First-principles data

rev-vdW-DF2//r2SCAN+rVV10 gives tetrakis(ethylmethylamido)hafnium adsorbed on a full inhibitor layer of pyridine (bound by pyridine → pyridine*; 2.5 per nm²) on Ru(0001) (clean surface) (supercell area of 1.57 nm²) (remark: not checked against measurements) a molecular adsorption energy (negative if bound) of -0.85 eV.
optB88-vdW//r2SCAN+rVV10 predicts that H2 adsorbed on TiN(111), with a full layer of O in the places of the next N, and H on one O in three, carrying the product of O-H* + Ru(EtCp)2 → O-Ru(EtCp)* + EtCpH (supercell area of 0.93 nm²) (remark: not checked against measurements; the precursor's own reaction is doubtful; the reference surface relaxed to a lower form) has a molecular adsorption energy (negative if bound) of -0.14 eV.
ωB97M-V//r2SCAN+rVV10 gives HfCl4 adsorbed on a full inhibitor layer of (dimethylamino)trimethylsilane (bound by SiMe3(NMe2) + H* → SiC3H9* + C2H7N; 3.3 per nm²), less one molecule per cell, on Si0.5Ge0.5(100) whose mixed Si-Ge dimers bear OH on Si and H on Ge, on alternating sides of the row (supercell area of 1.22 nm²) (remark: not checked against measurements; one random arrangement of the alloy) a molecular adsorption energy (negative if bound) of -1.34 eV.
rev-vdW-DF2//r2SCAN+rVV10 predicts that (cyclopentadienyl)tris(dimethylamido)hafnium adsorbed on bare a-HfO2 (supercell area of 1.19 nm²) (remark: this method missed its lab check on desorption; crowded by its periodic images; one patch of a glass that a learned potential made) has a molecular adsorption energy (negative if bound) of -2.55 eV.
optB88-vdW//r2SCAN+rVV10 gives (cyclopentadienyl)tris(dimethylamido)hafnium adsorbed on β-Si3N4(0001) with a mixed termination of Si-H at 6.0 nm⁻² and NH at 6.0 nm⁻² (supercell area of 1.50 nm²) (remark: not checked against measurements) a molecular adsorption energy (negative if bound) of -0.93 eV.
r2SCAN+rVV10 predicts that bis(cyclopentadienyl)cobalt adsorbed on a full inhibitor layer of acetic acid (bound by AcOH → C2H3O2* + ½ H2; 6.8 per nm²) on Co(0001) (clean surface) (supercell area of 1.47 nm²) (remark: not checked against measurements) has a molecular adsorption energy (negative if bound) of -0.35 eV.
HSE06-D3(BJ)//r2SCAN+rVV10 gives MoCl5 adsorbed on a full inhibitor layer of aniline (bound by aniline + OH* → C6H6N* + H2O; 3.3 per nm²) on hydroxylated h-La2O3(0001) with 10.0 OH nm⁻² (supercell area of 1.20 nm²) (remark: not checked against measurements; the adsorbed precursor is ionized, so this holds only at about one per cell; the slab has a lower form; the surface has many forms, and lower ones may exist) a molecular adsorption energy (negative if bound) of -1.26 eV.
optB88-vdW//r2SCAN+rVV10 predicts that tetrakis(dimethylamido)hafnium adsorbed on a full inhibitor layer of 3-hexyne (bound by hexyne + H* → C6H11*; 2.8 per nm²), less one molecule per cell, on native oxide of Co metal (wurtzite CoO(0001) model, 5.7 bridging OH groups per nm²) (supercell area of 1.40 nm²) (remark: not checked against measurements; it binds more strongly between the inhibitors; this method nearly closes the oxide's gap) has a molecular adsorption energy (negative if bound) of -1.19 eV.
r2SCAN+rVV10 gives HfCl4 adsorbed on a full inhibitor layer of pinacolborane (bound by HBpin → BC6H12O2* + ½ H2; 2.7 per nm²) on Cu(111) (clean surface) (supercell area of 1.48 nm²) (remark: not checked against measurements) a molecular adsorption energy (negative if bound) of -0.35 eV.
optB88-vdW//r2SCAN+rVV10 gives H2 adsorbed on hydroxylated monoclinic ZrO2(-111), with 4.5 bridging OH per nm², carrying the product of O-H* + Ru(PhEt)(Et-chd) → O-Ru(PhEt)(Et-chd·H)* (supercell area of 1.33 nm²) (remark: not checked against measurements) a molecular adsorption energy (negative if bound) of -0.23 eV.
r2SCAN+rVV10 predicts that tetrakis(dimethylamido)hafnium adsorbed on a full inhibitor layer of butanal (bound by butanal → C4H7O* + ½ H2; 5.4 per nm²) on Pt(111) (clean surface) (supercell area of 1.67 nm²) (remark: not checked against measurements; the reference layer relaxed to a lower form) has a molecular adsorption energy (negative if bound) of -0.63 eV.
rev-vdW-DF2//r2SCAN+rVV10 gives MoO2Cl2 adsorbed on a full inhibitor layer of benzenethiol (bound by PhSH → C6H5S* + ½ H2; 2.0 per nm²), less one molecule per cell, on Mo(110) (clean surface) (supercell area of 1.54 nm²) (remark: not checked against measurements) a molecular adsorption energy (negative if bound) of -4.32 eV.
optB88-vdW//r2SCAN+rVV10 predicts that tetrakis(dimethylamido)hafnium adsorbed on a full inhibitor layer of hexanethiol (bound by HexSH → C6H13S* + ½ H2; 6.1 per nm²) on W(110) (clean surface) (supercell area of 1.48 nm²) (remark: not checked against measurements) has a molecular adsorption energy (negative if bound) of -0.71 eV.
r2SCAN+rVV10 gives MoO2Cl2 adsorbed on a full inhibitor layer of aniline (bound by aniline → C6H6N* + ½ H2; 4.3 per nm²), less one molecule per cell, on clean (110)-oriented NiAl surface (supercell area of 0.92 nm²) (remark: not checked against measurements) a molecular adsorption energy (negative if bound) of -2.36 eV.
rev-vdW-DF2//r2SCAN+rVV10 gives bis(ethylcyclopentadienyl)ruthenium adsorbed on a full inhibitor layer of benzoic acid (bound by PhCOOH + OH* → C7H5O2* + H2O; 3.4 per nm²) on a-SiO2 (4.1 OH/nm²) (supercell area of 1.45 nm²) (remark: not checked against measurements; one patch of a glass that a learned potential made; the slab has a lower form) a molecular adsorption energy (negative if bound) of -0.69 eV.
r2SCAN+rVV10 gives H2 adsorbed on a full inhibitor layer of 2,2,6,6-tetramethyl-3,5-heptanedione (enol) (bound by Hthd + OH* → C11H19O2* + H2O; 1.8 per nm²) on a-Al2O3 (7.2 OH/nm²) (supercell area of 1.11 nm²) (remark: this method missed its lab check on layers' densities and losses; one patch of a glass that a learned potential made; the slab has a lower form) a molecular adsorption energy (negative if bound) of -0.11 eV.
r2SCAN+rVV10 gives HfCl4 adsorbed on a full inhibitor layer of aniline (bound by aniline → C6H6N* + H*; 1.7 per nm²) on clean (110)-oriented RuO2 surface (supercell area of 1.18 nm²) (remark: not checked against measurements; r2SCAN+rVV10's magnetism here may be an artefact) a molecular adsorption energy (negative if bound) of -3.04 eV.
r2SCAN+rVV10 predicts that tricarbonyl(trimethylenemethane)ruthenium adsorbed on a full inhibitor layer of butylphosphonic acid (bound by BuPO3H2 + OH* → PC4H10O3* + H2O; 3.4 per nm²) on OH-terminated a-MoO3 (4.1 OH/nm²) as a model for molybdenum native oxide (supercell area of 1.46 nm²) (remark: not checked against measurements; one patch of a glass that a learned potential made) has a molecular adsorption energy (negative if bound) of -0.54 eV.
rev-vdW-DF2//r2SCAN+rVV10 predicts that HfCl4 adsorbed on hydroxylated rutile SnO2(110), with 4.7 terminal OH and 4.7 bridging OH per nm² (1.29 nm² cell) (remark: not checked against measurements; sensitive to the slab's thickness) has a molecular adsorption energy (negative if bound) of -1.42 eV.
r2SCAN+rVV10 gives MoCl5 adsorbed on a full inhibitor layer of butanethiol (bound by BuSH → C4H9S* + ½ H2; 7.0 per nm²), less one molecule per cell, on Rh(111) (clean surface) (supercell area of 0.99 nm²) (remark: not checked against measurements; r2SCAN+rVV10's magnetism here may be an artefact; the adsorbed precursor is ionized, so this holds only at about one per cell; the reference layer relaxed to a lower form) a molecular adsorption energy (negative if bound) of -1.40 eV.
HSE06-D3(BJ)//r2SCAN+rVV10 gives tetrakis(ethylmethylamido)hafnium adsorbed on (2×1)-reconstructed Si(100) with each dimer capped by one NH2 and one H (NH2 groups all on the same side of the row) (supercell area of 1.18 nm²) (remark: not checked against measurements; crowded by its periodic images) a molecular adsorption energy (negative if bound) of -1.04 eV.
ωB97M-V//r2SCAN+rVV10 gives bis(cyclopentadienyl)ruthenium adsorbed on (0001)-oriented 4H-SiC whose topmost Si atoms each carry one OH (supercell area of 0.98 nm²) (remark: not checked against measurements; on the hexagonally stacked one of this polytype's two terraces) a molecular adsorption energy (negative if bound) of -0.63 eV.